First-principles data

Compound, Space group, Case, Method, Remark, Result
tetragonal GaAlSb2, #115, "Y(Al) center, an ordered alloy, in the growth that favours it most, with chemical potentials relative to the elements of -2.4 eV for Y and -0.06 eV for Al", r2SCAN+rVV10 with HSE06 band edges, not checked against measurements, "E_f(q = +2, E_F = E_VBM) 3.02 eV; E_f(q = 0, E_F = E_VBM) 2.28 eV; E_f(q = -1, E_F = E_VBM) 3.72 eV; E_f(q = -2, E_F = E_VBM) 5.33 eV; formation energy for E_F in the middle of the band gap 2.28 eV"
tetragonal ZrO2, -, "Y(Zr) center, in the growth that favours it most, with chemical potentials relative to the elements of -8.47 eV for Y and -8.96 eV for Zr", r2SCAN with HSE06 band edges, not checked against measurements, "E_f(q = +1, E_F = E_VBM) 0.22 eV"
MgZnSe2, P-4m2, "Gd on Mg's site, an ordered alloy, with chemical potentials relative to the elements of 0 eV for Gd and 0 eV for Mg", r2SCAN+rVV10 with HSE06 band edges, the guest's 4f shell is frozen; not checked against measurements, "E_f(q = +1, E_F = E_VBM) -2.30 eV; E_f(q = -1, E_F = E_VBM) 3.82 eV; formation energy for E_F in the middle of the band gap -0.83 eV"
monoclinic Al7BN8, #8, "Pb(Al) center, an ordered alloy, on the 4b site with 4 N neighbours at a mean 1.90 Å, in the growth that favours it most, with chemical potentials relative to the elements of 0 eV for Pb and -2.23 eV for Al", r2SCAN with HSE06 band edges, the host itself is unstable; the chemical potentials are unsure; an unsure finite-size correction; not checked against measurements, "E_f(q = -4, E_F = E_VBM) 24.25 eV"
Ga7AlAs8, F-43m, "Ni on Ga's site, an ordered alloy, on the 4a site with 4 As neighbours at a mean 2.46 Å, in the growth that favours it most, with chemical potentials relative to the elements of -0.36 eV for Ni and -0.67 eV for Ga", r2SCAN with HSE06 band edges, not checked against measurements, "E_f(q = 0, E_F = E_VBM) 1.43 eV; E_f(q = -1, E_F = E_VBM) 1.94 eV; E_f(q = -2, E_F = E_VBM) 3.23 eV; formation energy for E_F in the middle of the band gap 1.20 eV"
luzonite Ga3AlAs4, P-43m, "Au on Ga's site, an ordered alloy, in the growth that favours it most, with chemical potentials relative to the elements of 0 eV for Au and -0.83 eV for Ga", r2SCAN with HSE06 band edges, not checked against measurements, "E_f(q = -1, E_F = E_VBM) 2.25 eV; E_f(q = -2, E_F = E_VBM) 3.11 eV; formation energy for E_F in the middle of the band gap 1.41 eV"
HfZrO4, #4, "Er(Hf) center, an ordered alloy, in the growth that favours it most, with chemical potentials relative to the elements of -8.1 eV for Er and -9.21 eV for Hf", r2SCAN with HSE06 band edges, the guest's 4f shell is frozen; not checked against measurements, "E_f(q = +1, E_F = E_VBM) 1.12 eV; E_f(q = -1, E_F = E_VBM) 2.50 eV; formation energy for E_F in the middle of the band gap -0.35 eV"
monoclinic BiSbTe3, #10, "Be(Bi) center, an ordered alloy, in the growth that favours it most, with chemical potentials relative to the elements of -0.92 eV for Be and -0.67 eV for Bi", r2SCAN+rVV10 with HSE06 band edges + a hydrogenic model with r2SCAN's band mass, an unsure finite-size correction; not checked against measurements, "E_f(q = 0, E_F = E_VBM) 0.97 eV"
cubic InAl3As4, #215, "Au(In) center, an ordered alloy, with the pure elements as reservoirs", HSE06, a lower state may be missing; not checked against measurements, "E_f(q = +1, E_F = E_VBM) 2.24 eV; E_f(q = 0, E_F = E_VBM) 2.50 eV"
tetragonal ZrSiO4, #141, "Pt(Si) center, with the pure elements as reservoirs", HSE06, a hybrid suits this metal reservoir poorly; not checked against measurements, "E_f(q = -2, E_F = E_VBM) 17.98 eV; E_f(q = -3, E_F = E_VBM) 22.95 eV; E_f(q = -4, E_F = E_VBM) 27.94 eV"
rhombohedral BaTiO3, R3m, "Pb on Ti's site, in the growth that favours it most, with chemical potentials relative to the elements of -1.38 eV for Pb and -8.87 eV for Ti", r2SCAN with HSE06 band edges, not checked against measurements, "E_f(q = 0, E_F = E_VBM) 0.25 eV; E_f(q = -1, E_F = E_VBM) 3.33 eV; E_f(q = -2, E_F = E_VBM) 6.05 eV; formation energy for E_F in the middle of the band gap 0.25 eV"
InSb-I, -, "Sr(In) center, with chemical potentials relative to the elements of 0 eV for Sr and 0 eV for In", r2SCAN+rVV10 with HSE06 band edges, an unsure finite-size correction; not converged with the cell's size; not checked against measurements, "E_f(q = +1, E_F = E_VBM) 0.18 eV"
wurtzite InN, -, "Li(i) center, with chemical potentials relative to the elements of -0.84 eV for Li", r2SCAN with HSE06 band edges, an unsure finite-size correction; a lower state may be missing; not checked against measurements, "E_f(q = +1, E_F = E_VBM) -0.83 eV; formation energy for E_F in the middle of the band gap -0.49 eV"
tetragonal HfSiO4, #141, "Ru(Si) center, in the growth that favours it most, with chemical potentials relative to the elements of -1.39 eV for Ru and -7.1 eV for Si", r2SCAN with HSE06 band edges, not checked against measurements, "E_f(q = +3, E_F = E_VBM) -1.25 eV; E_f(q = +2, E_F = E_VBM) -1.04 eV; E_f(q = +1, E_F = E_VBM) 0.60 eV; E_f(q = -1, E_F = E_VBM) 7.11 eV; E_f(q = -2, E_F = E_VBM) 12.49 eV; E_f(q = -3, E_F = E_VBM) 17.90 eV"
cubic InAl3P4, #215, "Pb(In) center, an ordered alloy, in the growth that favours it most, with chemical potentials relative to the elements of -0.04 eV for Pb and -0.7 eV for In", r2SCAN with HSE06 band edges, not checked against measurements, "E_f(q = +1, E_F = E_VBM) -0.43 eV; E_f(q = -1, E_F = E_VBM) 3.54 eV; formation energy for E_F in the middle of the band gap 0.77 eV"
cubic Ga3AlP4, #215, "Re(Al) center, an ordered alloy, in the growth that favours it most, with chemical potentials relative to the elements of -0.13 eV for Re and -0.83 eV for Al", r2SCAN with HSE06 band edges, not checked against measurements, "E_f(q = +2, E_F = E_VBM) 1.50 eV; E_f(q = +1, E_F = E_VBM) 1.65 eV; E_f(q = 0, E_F = E_VBM) 2.20 eV; E_f(q = -1, E_F = E_VBM) 4.09 eV; E_f(q = -2, E_F = E_VBM) 6.48 eV; E_f(q = -3, E_F = E_VBM) 9.28 eV"